Simulation summary

| Compound | System | Theory | Remark | Isotropic ¹⁷⁷Hf hyperfine coupling a [MHz] | Axial ¹⁷⁷Hf hyperfine coupling b (A∥ = a + 2b) [MHz] |
|---|---|---|---|---|---|
| monoclinic HfO₂ | Nᵢ–Nb_Hf pair, charge +1, spin 1/2, about C1 symmetry, nucleus: Hf with 6 O at 2.03 to 2.24 Å and 1 N at 2.21 Å, 2.21 Å from the atom with the most spin | r2SCAN on HSE06 geometries | hardly checked against measurements for such a metal; this charge is never the stable one; the isotropic part lacks core polarization | 5.70 | 1.35 |